First-principles data

Formula, Space group, Case, Theory, Result
CdSc2SnO6, R3, -1% uniaxial strain along [0001], HSE06+BSE, 589 nm reflectivity 14.22 %; n at 589 nm 2.211
Al₅NiMn₄, "P4/mmm, no. 123", -, PBEsol, 589 nm reflectivity 50.08 %; n at 589 nm 2.437; Im(ñ) at 589 nm 2.777; n at 193 nm 2.022; Im(ñ) at 193 nm 2.500